First-principles data

Task: estimate the GGA-PBEsol result for Nb substituting for Hf in HfTa3C2 (P-3m1) (1 in 6).
Answer: density of states within about 0.4 eV of the Fermi energy 0.502 states/eV per atom

Task: estimate the r2SCAN meta-GGA result for the (110) surface of MnFe2Ni3 (Amm2) (6.1 Å film).
Answer: surface formation energy 2.3 J m-2

Task: estimate the PET-OMat-S (machine-learned potential) result for the (101̄0) Y₃IrAg₂ surface (No. 164) (12.8 Å slab).
Answer: surface formation energy 0.9 J m-2

As measured, undoped MgSiO3 (enstatite, Pbca) has a band gap of 8.8 eV (300 K, normal-incidence specular reflectance).
Task: estimate the DD-r2SCANH result for a carbon-on-oxygen substitution (C(O)) (4-fold site) in high-pressure clinoenstatite (MgSiO₃) (1-in-24 replacement).
Answer: calculated largest energy gap near the Fermi level 6.019 eV, calculated occupied-unoccupied gap 6.019 eV, total magnetic moment per cell 2 μ_B and largest atomic spin magnetic moment 0.999 μ_B

Task: estimate the GGA-PBEsol result for Mg4Pt3 (R-3m).
Answer: lowest zone-center optical phonon frequency (negative if imaginary) 65.77 cm^-1

Q: What does PET-OMat-S (machine-learned potential) give for In4Ga2Sb5P (C2)?
A: The bulk modulus K is 40 GPa.

Task: estimate the HSE06 hybrid DFT result for La substituting for Ba in BaZn2GeSi (I4mm) (1 in 5).
Answer: density of states within about 0.4 eV of the Fermi energy 0.185 states/eV per atom

Q: What does r2SCAN meta-GGA give for the (1 1 0) Ga₂AsBi surface (No. 122) (6.4 Å slab)?
A: The average nearest-neighbour interatomic distance is 2.517 angstrom, the slab thickness between the outermost nuclei is 5.031 angstrom and the separation of the closest pair of atoms is 2.422 angstrom.

Q: What does PBEsol+DMFT give for Rb₂NiCl₅ (No. 107)?
A: The calculated E_gap is 0.4 eV.

Q: What does PET-MAD-S 1.6 (machine-learned potential) give for a zinc-on-gallium substitution (Zn(Ga)) in Ti₂MoGa₂ (No. 127) (1-in-12 replacement)?
A: The ΔE_sub is 1.0 eV.

Q: What does DFT-LDA give for the (0001) RuIr₃ surface (No. 194) (10.9 Å slab)?
A: The density of states within about 0.2 eV of the Fermi energy is 1.205 states/eV per atom.

Q: What does r2SCAN meta-GGA give for Co₃Ni₄ (No. 139)?
A: The density of states within about 0.4 eV of the Fermi energy is 0.938 states/eV per atom, the electron spin polarization in an energy window around EF is -71.95 % and the largest atomic spin magnetic moment is 1.979 μ_B.

Q: What does HSE06 hybrid DFT give for the (0 1 0) SrCa₂Te₃ surface (No. 71) (12.8 Å slab)?
A: The valence band maximum below the vacuum level is 5.1 eV.

Q: What does r2SCAN meta-GGA give for a hafnium-on-tantalum substitution (Hf(Ta)) in Ta₃Ni (No. 223) (1-in-24 replacement)?
A: The density of states within about 0.4 eV of the Fermi energy is 0.910 states/eV per atom.

Q: What does HSE06 hybrid DFT give for the (1 0 0) ScRuNiSi₂ surface (No. 119) (5.8 Å slab) (remark: doubtful: it includes the strain energy of another functional's geometry)?
A: The surface formation energy is 2.3 J m-2.

Task: estimate the HSE06 hybrid DFT result for Cu₃Nb₂O₈ (No. 2) (remark: not the ground state).
Answer: elastic Debye temperature θD 467.3 K